## Al(C2H5)I adsorbate on Al/Cu-terminated η2-CuAl(001) slab (axes b < c < a)
r2SCAN+rVV10//rev-vdW-DF2 results
remark: the same calculation in rev-vdW-DF2 missed its lab check
energy of formation from Al(s), CH4(g), HI(g) and H2(g): -0.71 eV

## ZnInGaO4 (R3m, #160), zirconium atom occupying a gallium lattice site, ordered host, 1×10²⁰ defects per cm³ in charge state +1, at 300 K, within the RTA, excluding free-carrier scattering
r2SCAN + T-matrix and Boltzmann transport results
remark: this method missed its lab check on dopants that give free carriers; the defect's scattering is probably a little low; the real, disordered material conducts heat much less well
phonon mean free path at 50% cumulative thermal conductivity: 170 nm

## perovskite BaZrO3 with 1 W for Zr and 1 Ba vacancy in 8 formula units, lowest arrangement found, stress-free, space group R3m, pseudocubic axes a ≤ b ≤ c, single domain at 0 K and fixed strain
DFT (LDA) results
remark: not checked against measurements
εr along c between E = −1 and +1 MV/cm: 46.2
induced polarization at 1 MV/cm in the stiffer direction along the c axis: 3.66 μC cm⁻²
energy storage density at 1 MV/cm in the stiffer direction along the c axis: 1.82 J/cm³
dielectric polarization induced by a c-axis bias of 1 MV/cm of the softer polarity: 4.34 μC cm⁻²
dielectric energy storage density at 1 MV/cm along the more polarizable of the +c and −c directions: 2.26 J/cm³

## free sheet of graphene, one impact of a neutral 5 eV Cl atom, incident along the normal, on a line that passes 1.10 Å from C at the top and 1.11 Å from C at the top, slab at 0 K, at the moment of the greatest force on the projectile
RPBE on r2SCAN geometries results
remark: not checked against measurements; one trajectory, not a mean
system potential energy measured from that of the unperturbed target and the free projectile: 3.33 eV

## N vacancy with added OH near the interface of Si3N4 on the polar faces of GaN, 1.4 Å deep in GaN, interface 1, Ga-face (0001) GaN/Si3N4
HISS results
remark: one site in one model; shallow levels aren't counted; the passivant doesn't stay bonded at the defect; includes a wider rearrangement of the stack
stable charge state q at EF = EV (GaN): 2 e
stable charge state at the CBM of GaN: 0.00 e

## V_O defect in the interface region of a-Y2O3 on a-SiO2, d = 3.7 Å from interface 1 into a-Y2O3, local coordination 3 × Y
DFT (r2SCAN) results
remark: one site in one model; a lower structure may be missing; the same calculation in HSE06 missed its lab check
effective Hubbard correlation energy U of the defect at charge +1: 0.30 eV

## amorphous In-Ga oxide (In:Ga = 2:1), In atom (with a share of the trapped electrons; neighbours O at 2.07, 2.16, 2.33 and 2.63 Å; nearest metal In at 2.94 Å; 2.13 Å from the defect) at interstitial H (charge -1; as a hydroxyl; nearest metals In at 2.1 Å, In at 2.4 Å, In at 2.4 Å, In at 2.7 Å and In at 2.8 Å)
DFT (r2SCAN) results
remark: not checked against measurements; a learned potential made the glass; the structure isn't a minimum in HSE06; it may ionize in a larger cell; metals trap two of the electrons, and in HSE06 such forms are almost never as stable as charge +1; without the cell's charged background, about 0.2 eV higher per unit of positive charge; with the core hole its sign may differ
initial-state contribution to the In 1s binding energy shift from the average over In atoms in the defect-free film: 0.16 eV
initial-state In 1s core-level shift (CLS) from the same atom's binding energy in the pristine structure: 0.25 eV

## Nb (Im-3m, #229), Bi_Nb at the 1/2⟨111⟩ edge dislocation, b = 1/2⟨111⟩, ξ ∥ ⟨112⟩, (110) glide plane, defect repeated periodically every 8.0 Å along the line
DFT-PBEsol results
distance between Bi and its closest neighboring atom in the bulk: 2.94 Å
Löwdin charge of Bi in the bulk: -0.08 e

## second intermediate in the aqueous cleavage of the Si-Ge bond of SiH-Ge at a corner of a ten-atom cage cut from silicon and capped with H, as on a (111) face, with Si elsewhere (a cluster model of SiGe) by HF, 3 further explicit waters, etchant at 1 mol/L, associative path; at this point: with the bond broken and a new group on the center
B3LYP-D4/C-PCM results
Si(central)–Ge(leaving) bond length: 3.682 Å
new-bond length d(Si–F): 1.674 Å
∠(new bond, bond to LG): 171 deg

## amorphous In-Ga-Zn oxide (In:Ga:Zn = 1:1:2), O atom (bonded to 1 In, 1 Ga and 2 Zn; 3.60 Å from the defect) at an O vacancy holding one H (charge -1; as H on metal; the missing O was bonded to 1 In and 3 Zn; nearest metals Zn at 1.7 Å, In at 1.8 Å, Zn at 2.2 Å, Zn at 2.5 Å and Zn at 3.5 Å)
HSE06 on r2SCAN geometries results
remark: such values missed their lab check; a learned potential made the glass; it may ionize in a larger cell; metals trap two of the electrons, and in HSE06 such forms are almost never as stable as charge +1
¹⁷O C_Q: -2.23 MHz

## SiO2(101) (α-cristobalite, 4.9 single silanols/nm²), reaction O-H* + SnEt4 → O-SnEt3* + C2H6 (first ligand exchange), periodic cell with a 1.63 nm² cross section
rev-vdW-DF2//r2SCAN+rVV10 results
remark: not checked against measurements
pre-reaction adsorption energy (negative = energetically favorable): -0.60 eV
energy of the separated products relative to the separated reactants: -1.34 eV
energy of the separated products relative to the separated reactants for the best site identified: -1.42 eV
E(adsorbed products before desorption) − E(separated reactants): -1.64 eV
E_des of the gas-phase product: 0.30 eV

## hydroxylated monoclinic HfO2(-111), with 2.3 terminal OH and 2.3 bridging OH per nm², reaction O-H* + GeBr4 → O-GeBr3* + HBr (first ligand exchange), 1.31 nm² cell
transition-state theory on RPBE//r2SCAN+rVV10 results
remark: r2SCAN+rVV10 missed its lab check on barriers; other bonds change too
log10 of the number of barrier crossings per second per free site from the gas at 1 Torr and 200 °C: -9.6
log10 of the number of barrier crossings per second per free site from the gas at 1 Torr and 300 °C: -7.9
log10 of the number of barrier crossings per second per free site from the gas at 1 Torr and 400 °C: -6.7